formula	system	method	remark	ionization energy of occupied level 26, counted from the highest, degenerate levels grouped [eV]	ionization energy of occupied level 27, counted from the highest, degenerate levels grouped [eV]	ionization energy of occupied level 28, counted from the highest, degenerate levels grouped [eV]	ionization energy of occupied level 29, counted from the highest, degenerate levels grouped [eV]	ionization energy of occupied level 30, counted from the highest, degenerate levels grouped [eV]
gaseous InCl2(NiPr2)	name: dichloro(diisopropylamido)indium	G0W0@ωB97X-D3(BJ)//ωB97X-D3(BJ)	not checked against measurements	25.4	25.4	25.6	25.8	28.0